Simulation summary

compound, space group, functional, result
Ba2PI, P-3m1, GGA-PBEsol, second-order elastic constant C33 54.51 GPa; second-order elastic constant C44 13.91 GPa; VRH Poisson's ratio 0.276; vL (polycrystal) 3.128 km s⁻¹; S-wave velocity of the polycrystalline material 1.741 km s⁻¹; elastic-constant Debye temperature TD 170.6 K
Al₄InN₅, I-4, GGA-PBEsol, second-order elastic constant C33 265.4 GPa; second-order elastic constant C44 151.7 GPa; VRH Poisson's ratio 0.267; empirically predicted hardness HV 15.49 GPa; vL (polycrystal) 8.667 km s⁻¹; S-wave velocity of the polycrystalline material 4.886 km s⁻¹
TaPt8, I4/mmm, GGA-PBEsol, second-order elastic constant C33 384.1 GPa; second-order elastic constant C44 126.5 GPa; VRH Poisson's ratio 0.345; vL (polycrystal) 4.452 km s⁻¹; S-wave velocity of the polycrystalline material 2.167 km s⁻¹; elastic-constant Debye temperature TD 292.9 K
Al₂Ti₂Zr, P4/mbm, GGA-PBEsol, second-order elastic constant C33 172.7 GPa; second-order elastic constant C44 88.83 GPa; VRH Poisson's ratio 0.236; vL (polycrystal) 6.858 km s⁻¹; S-wave velocity of the polycrystalline material 4.033 km s⁻¹; elastic-constant Debye temperature TD 513.3 K
OsRbCsO₄, I-4, HSE, second-order elastic constant C33 18.20 GPa; second-order elastic constant C44 2.21 GPa; VRH Poisson's ratio 0.388; vL (polycrystal) 2.177 km s⁻¹; S-wave velocity of the polycrystalline material 0.931 km s⁻¹; elastic-constant Debye temperature TD 103.4 K
Li₃NaTe₂, P-4m2, LDA, second-order elastic constant C33 47.23 GPa; second-order elastic constant C44 14.78 GPa; VRH Poisson's ratio 0.271; vL (polycrystal) 3.709 km s⁻¹; S-wave velocity of the polycrystalline material 2.080 km s⁻¹; elastic-constant Debye temperature TD 239.7 K
PtAu2Cu9, P-3m1, GGA-PBEsol, second-order elastic constant C33 308.8 GPa; second-order elastic constant C44 60.00 GPa; VRH Poisson's ratio 0.333; vL (polycrystal) 4.622 km s⁻¹; S-wave velocity of the polycrystalline material 2.313 km s⁻¹; elastic-constant Debye temperature TD 331.7 K
Zn₃HgSe₄, P3m1, GGA-PBEsol, second-order elastic constant C33 116.2 GPa; second-order elastic constant C44 19.55 GPa; VRH Poisson's ratio 0.329; vL (polycrystal) 3.821 km s⁻¹; S-wave velocity of the polycrystalline material 1.927 km s⁻¹; elastic-constant Debye temperature TD 223.4 K
Sn₂Ge₅Pb, R3m, r²SCAN, second-order elastic constant C33 107.3 GPa; second-order elastic constant C44 27.31 GPa; VRH Poisson's ratio 0.258; vL (polycrystal) 3.903 km s⁻¹; S-wave velocity of the polycrystalline material 2.230 km s⁻¹; elastic-constant Debye temperature TD 242.5 K
GaCuBr₄, I-4, GGA-PBEsol, second-order elastic constant C33 21.39 GPa; second-order elastic constant C44 11.01 GPa; vL (polycrystal) 2.002 km s⁻¹; S-wave velocity of the polycrystalline material 1.236 km s⁻¹; elastic-constant Debye temperature TD 132.2 K
Na₂KSbO₄, I-42m, GGA-PBEsol, second-order elastic constant C33 32.73 GPa; second-order elastic constant C44 19.29 GPa; VRH Poisson's ratio 0.306; vL (polycrystal) 4.152 km s⁻¹; S-wave velocity of the polycrystalline material 2.194 km s⁻¹; elastic-constant Debye temperature TD 288.0 K
BAl₆P₆As, R3m, revPBE0, second-order elastic constant C33 198.0 GPa; second-order elastic constant C44 46.72 GPa; VRH Poisson's ratio 0.261; empirically predicted hardness HV 7.807 GPa; vL (polycrystal) 7.849 km s⁻¹; S-wave velocity of the polycrystalline material 4.463 km s⁻¹
Mg3Sc3Au2, P-62m, GGA-PBEsol, second-order elastic constant C33 99.79 GPa; second-order elastic constant C44 17.24 GPa; VRH Poisson's ratio 0.368; vL (polycrystal) 4.133 km s⁻¹; S-wave velocity of the polycrystalline material 1.887 km s⁻¹; elastic-constant Debye temperature TD 229.6 K
Mo₃TaNb₂, P4mm, GGA-PBEsol, "second-order elastic constant C33 381.4 GPa; second-order elastic constant C44 75.91 GPa; isotropically averaged Drude plasma energy 7.192 eV; basal-plane Drude plasma energy ħω_p 7.629 eV; ħω_p,c 6.227 eV; ⟨ρλ⟩ (orientational average) 7.695 10⁻¹⁶ Ω m²"
ZrOsSn, P-62m, GGA-PBEsol, second-order elastic constant C33 170.9 GPa; second-order elastic constant C44 70.99 GPa; VRH Poisson's ratio 0.325; vL (polycrystal) 4.644 km s⁻¹; S-wave velocity of the polycrystalline material 2.364 km s⁻¹; elastic-constant Debye temperature TD 295.9 K
MgSn₄S₅, R-3m, GGA-PBEsol, second-order elastic constant C33 93.80 GPa; second-order elastic constant C44 47.54 GPa; VRH Poisson's ratio 0.290; vL (polycrystal) 4.641 km s⁻¹; S-wave velocity of the polycrystalline material 2.524 km s⁻¹; elastic-constant Debye temperature TD 296.5 K
PbGe₇, I-42m, GFN1-xTB (tight binding), second-order elastic constant C33 93.67 GPa; second-order elastic constant C44 34.65 GPa; VRH Poisson's ratio 0.306; vL (polycrystal) 4.266 km s⁻¹; S-wave velocity of the polycrystalline material 2.255 km s⁻¹; elastic-constant Debye temperature TD 253.0 K
Zn₂PdZr₃, P4mm, GGA-PBEsol, "second-order elastic constant C33 152.9 GPa; second-order elastic constant C44 70.33 GPa; isotropically averaged Drude plasma energy 3.171 eV; basal-plane Drude plasma energy ħω_p 3.499 eV; ħω_p,c 2.383 eV; ⟨ρλ⟩ (orientational average) 17.83 10⁻¹⁶ Ω m²"
AlGa₂Zr₆, P-62m, GGA-PBEsol, second-order elastic constant C33 138.3 GPa; second-order elastic constant C44 39.56 GPa; VRH Poisson's ratio 0.343; vL (polycrystal) 4.988 km s⁻¹; S-wave velocity of the polycrystalline material 2.441 km s⁻¹; elastic-constant Debye temperature TD 299.4 K
CoTa₄Si, I422, GGA-PBEsol, "second-order elastic constant C33 369.4 GPa; second-order elastic constant C44 108.4 GPa; isotropically averaged Drude plasma energy 3.073 eV; basal-plane Drude plasma energy ħω_p 3.104 eV; ħω_p,c 3.009 eV; ⟨ρλ⟩ (orientational average) 13.45 10⁻¹⁶ Ω m²"
W₃SSe₅, P3m1, rVV10, second-order elastic constant C33 50.46 GPa; second-order elastic constant C44 9.73 GPa; VRH Poisson's ratio 0.268
Co₂LiP₂, I4/mmm, HSE, second-order elastic constant C33 325.6 GPa; second-order elastic constant C44 65.72 GPa; VRH Poisson's ratio 0.254; vL (polycrystal) 7.472 km s⁻¹; S-wave velocity of the polycrystalline material 4.291 km s⁻¹; elastic-constant Debye temperature TD 620.1 K
RuZrHfN₃, P3m1, GGA-PBEsol, "second-order elastic constant C33 433.5 GPa; second-order elastic constant C44 189.5 GPa; isotropically averaged Drude plasma energy 4.870 eV; basal-plane Drude plasma energy ħω_p 4.576 eV; ħω_p,c 5.410 eV; ⟨ρλ⟩ (orientational average) 12.36 10⁻¹⁶ Ω m²"
LuCuSi, P63mc, GGA-PBEsol, second-order elastic constant C33 125.8 GPa; second-order elastic constant C44 92.93 GPa; VRH Poisson's ratio 0.228; vL (polycrystal) 4.856 km s⁻¹; S-wave velocity of the polycrystalline material 2.882 km s⁻¹; elastic-constant Debye temperature TD 372.2 K